{"compound": "Ag3Cu2LaH2", "space_group": "Cmmm", "method": "DFT (r2SCAN)", "magnetic moment [μB per atom]": 0.00}
{"compound": "Ru2B9N9", "space_group": "R3m", "method": "DFT (r2SCAN)", "remark": "the magnetic order is undecided", "magnetic moment [μB per atom]": 0.01}
{"compound": "CsLuOF2", "space_group": "P4/mmm", "method": "r²SCAN+rVV10", "magnetic moment [μB per atom]": 0.00}
{"compound": "Mo2Cu2KCl9", "space_group": "R32", "method": "DFT (r2SCAN)", "magnetic moment [μB per atom]": 0.00}
{"compound": "GaLaOSe2", "space_group": "Pca2_1", "method": "DFT (r2SCAN)", "magnetic moment [μB per atom]": 0.00}
{"compound": "AlLuB2O6", "space_group": "C2/c", "method": "DFT (r2SCAN)", "magnetic moment [μB per atom]": 0.00}
{"compound": "MnCa2Ge2", "space_group": "Cmcm", "method": "DFT (r2SCAN)", "magnetic moment [μB per atom]": 0.00}
{"compound": "LaNaO2", "space_group": "I4_1/amd", "method": "DFT (r2SCAN)", "magnetic moment [μB per atom]": 0.00}
{"compound": "Mn4B3C", "space_group": "Pm", "method": "DFT (r2SCAN)", "magnetic moment [μB per atom]": 1.10}
{"compound": "KMgBr3", "space_group": "Pm-3m", "method": "DFT (r2SCAN)", "magnetic moment [μB per atom]": 0.00}
{"compound": "Ru2BP", "space_group": "Pmn2_1", "method": "DFT (r2SCAN)", "magnetic moment [μB per atom]": 0.00}
{"compound": "K4MgZnSn2", "space_group": "C2/m", "method": "DFT (r2SCAN)", "magnetic moment [μB per atom]": 0.00}
{"compound": "NaPS3", "space_group": "P2_1/m", "method": "DFT (PBE)", "magnetic moment [μB per atom]": 0.00}
{"compound": "Li4GeO4", "space_group": "P-421c", "method": "DFT (r2SCAN)", "magnetic moment [μB per atom]": 0.00}
{"compound": "Pr2MoO6", "space_group": "I41/acd", "method": "DFT (r2SCAN)", "remark": "4f moments left out", "magnetic moment [μB per atom]": 0.00}
{"compound": "MnZn2S3", "space_group": "I-4m2", "method": "DFT (r2SCAN)", "magnetic moment [μB per atom]": 0.00}
{"compound": "KCr2H6", "space_group": "I41/amd", "method": "DFT (r2SCAN)", "magnetic moment [μB per atom]": 0.04}
{"compound": "Au4Mg2Ho", "space_group": "I4/mmm", "method": "vdW-DF3-opt2", "remark": "4f moments left out", "magnetic moment [μB per atom]": 0.00}
{"compound": "Sc2RbO3F", "space_group": "P2_1/m", "method": "r²SCAN+rVV10", "magnetic moment [μB per atom]": 0.00}
{"compound": "Bi2RbF7", "space_group": "Pmmn", "method": "r²SCAN+rVV10", "magnetic moment [μB per atom]": 0.00}
{"compound": "Cu2GdSi2", "space_group": "I4/mmm", "method": "DFT (r2SCAN)", "magnetic moment [μB per atom]": 0.00}
{"compound": "Pb3PF11", "space_group": "P1", "method": "r²SCAN+rVV10", "magnetic moment [μB per atom]": 0.00}
{"compound": "VCdAgO4", "space_group": "Cmcm", "method": "DFT (r2SCAN)", "magnetic moment [μB per atom]": 0.00}
{"compound": "Cs2O", "space_group": "Fd-3m", "method": "DFT (PBE)", "magnetic moment [μB per atom]": 0.00}